compound	space group	method	remark	result
Ca4Nb2S9	P6_3/m	r2SCAN	without LO-TO splitting	highest Γ-point phonon frequency 429 1/cm
MgZnS2	P-4m2	HSE06	-	theoretical lowest direct bandgap 3.713 eV